Computed values

compound; case; method; remark; result
Ir(111) (clean surface); ordered monolayer of the carboxylic acid C12H25NO2 (R-COOH → RCOO* + ½ H2, R = 11-aminoundecyl), surface density 3.93 molecules per nm², 1 in each cell; rev-vdW-DF2; -; "number of gauche dihedrals in the tail chains 0 per cell; mean molecule–substrate bond count 2 per molecule; mean bonding distance between oxygen in the molecule and iridium in the surface 2.11 Å"
β-Si3N4(0001) with surface densities of 6.0 nm⁻² for OH and 6.0 nm⁻² for NH; ordered monolayer of the aminosilane C15H36N2Si (O-H* + R-SiMe2(NMe2) → O-SiMe2R* + HNMe2, R = 11-aminoundecyl), surface density 2 molecules per nm², 1 in each cell; rev-vdW-DF2; -; "number of gauche dihedrals in the tail chains 0 per cell; mean molecule–substrate bond count 1 per molecule; Si_ads–O_surf bond distance 1.68 Å"
bare TiO2(110) in the rutile structure; ordered monolayer of the carboxylic acid C9H18O2 (R-COOH → RCOO* + H*, R = octyl, H* on a surface anion), surface density 5.23 molecules per nm², 2 in each cell; rev-vdW-DF2; "sensitive to the slab's thickness; not every molecule is bonded to the surface; protons moved, so the layer isn't quite the equation's product"; "number of gauche dihedrals in the tail chains 0 per cell; mean molecule–substrate bond count 1 per molecule; mean bonding distance between oxygen in the molecule and titanium in the surface 2.06 Å"
bare AlN(10-10); ordered monolayer of the carboxylic acid C12H24O2 (R-COOH → RCOO* + H*, R = undecyl, H* on a surface anion), 4.32 molecules per nm², 2 per cell; rev-vdW-DF2; -; "number of gauche dihedrals in the tail chains 0 per cell; mean molecule–substrate bond count 1.5 per molecule; mean bonding distance between oxygen in the molecule and aluminum in the surface 1.84 Å"